Task: estimate the r2SCAN result for Gd2O5C (Cmcm).
Answer: m_e* along a 2.3 m₀, electron m* (∥ b) 2.6 m₀ and m_e* along c 6.9 m₀